Computed values

Task: estimate the LAK with a full core hole on r²SCAN geometries result for a hydroxyl's O at interstitial H (charge +1) in amorphous InGaZnO_x (In/Ga/Zn molar ratio 2/2/1) (remark: such values missed their lab check; a learned potential made the glass; some sites include a lasting rearrangement of the glass).
Answer: centroid of the O K-edge X-ray absorption spectrum from 528 to 548 eV, broadened by 1 eV, aligned to the experimental peak of ZnO and averaged over the 3 O sites coordinated by 2 In and 1 Ga 539.31 eV, centroid of the O K-edge X-ray absorption spectrum from 528 to 548 eV, broadened by 1 eV, aligned to the experimental peak of ZnO and averaged over the 4 O sites coordinated by 2 In and 1 Zn 539.34 eV, spectral center of mass of the oxygen K-edge XAS within 528–548 eV, after 1 eV broadening and alignment to the measured ZnO peak, mean over the 4 oxygen sites 3-fold coordinated by indium 539.29 eV, centroid of the O K-edge X-ray absorption spectrum from 528 to 548 eV, broadened by 1 eV, aligned to the experimental peak of ZnO and averaged over the 5 O sites coordinated by 1 In and 1 Ga 539.76 eV, centre of gravity of the oxygen K-edge absorption spectrum over 528–548 eV, with 1 eV broadening and calibration to the measured peak of ZnO, averaged across the 4 sites with 1 In, 1 Ga and 1 Zn as bonded neighbours 539.33 eV and centroid of the O K-edge X-ray absorption spectrum from 528 to 548 eV, broadened by 1 eV, aligned to the experimental peak of ZnO and averaged over the 3 O sites coordinated by 1 In and 1 Zn 539.14 eV

Q: What does r²SCAN with half a core hole give for a random O atom in amorphous indium-gallium oxide (2:1 In:Ga) (non-defective) (remark: such values missed their lab check; a learned potential made the glass)?
A: The spectral center of mass of the oxygen K-edge XAS within 528–548 eV, after 1 eV broadening and alignment to the measured ZnO peak, mean over the 12 oxygen sites 4-fold coordinated by indium is 538.40 eV and the centroid of the O K-edge X-ray absorption spectrum from 528 to 548 eV, broadened by 1 eV, aligned to the experimental peak of ZnO and averaged over the 6 O sites coordinated by 1 In and 2 Ga is 539.04 eV.

Q: What does LAK with a full core hole on r²SCAN geometries give for a hydroxyl's O at interstitial H (charge +1) in low-density a-InGaZnO4 (ρ = 5.24 g/cm³) (remark: such values missed their lab check; a learned potential made the glass; some sites aren't minima in HSE06; some sites include a lasting rearrangement of the glass)?
A: The normalized first moment of the O K-edge XAS over 528–548 eV (1 eV broadening, energy axis aligned to the experimental ZnO peak, lowest of 36 sites) is 538.86 eV, the center of gravity of the O K-edge absorption spectrum between 528 and 548 eV (broadened by 1 eV, calibrated against the measured peak of ZnO, highest of 36 sites) is 539.74 eV, the 1σ width of the distribution of O K-edge spectral centroids over 36 absorbing sites is 0.24 eV, the centroid of the O K-edge X-ray absorption spectrum from 528 to 548 eV, broadened by 1 eV, aligned to the experimental peak of ZnO and averaged over the 5 O sites coordinated by 1 Ga and 1 Zn is 539.29 eV, the spectral center of mass of the oxygen K-edge XAS within 528–548 eV, after 1 eV broadening and alignment to the measured ZnO peak, mean over the 4 oxygen sites 2-fold coordinated by indium is 539.19 eV and the centroid of the O K-edge X-ray absorption spectrum from 528 to 548 eV, broadened by 1 eV, aligned to the experimental peak of ZnO and averaged over the 6 O sites coordinated by 2 In and 1 Zn is 539.02 eV.

Task: estimate the LAK with a full core hole on r²SCAN geometries result for the O atom (of those within 4 Å) whose 1s level changes most at an O vacancy (charge +2) in amorphous gallium-zinc oxide (1:5 Ga:Zn) (remark: such values missed their lab check; a learned potential made the glass; some sites include a lasting rearrangement of the glass).
Answer: centroid of the O K-edge X-ray absorption spectrum from 528 to 548 eV, broadened by 1 eV, aligned to the experimental peak of ZnO and averaged over the 5 O sites coordinated by 1 Ga and 2 Zn 538.61 eV, centroid of the O K-edge X-ray absorption spectrum from 528 to 548 eV, broadened by 1 eV, aligned to the experimental peak of ZnO and averaged over the 12 O sites coordinated by 1 Ga and 3 Zn 538.56 eV, spectral center of mass of the oxygen K-edge XAS within 528–548 eV, after 1 eV broadening and alignment to the measured ZnO peak, mean over the 3 oxygen sites 3-fold coordinated by zinc 538.60 eV, spectral center of mass of the oxygen K-edge XAS within 528–548 eV, after 1 eV broadening and alignment to the measured ZnO peak, mean over the 7 oxygen sites 4-fold coordinated by zinc 538.58 eV, mean change in the oxygen K-edge X-ray absorption onset energy of the same atom on introducing the defect (29 sites) -0.29 eV and shift in the O K-edge onset energy relative to the same atom in the defect-free structure, lowest value among 29 sites -1.30 eV